Computed values

GGA-PBE run on GaInN₂ (P3m1), at 6 gigapascals finished: lattice constant a = 3.350 Å, lattice parameter c = 5.500 Å, density = 6.603 g/cc, mean nearest-neighbor separation = 1.992 Å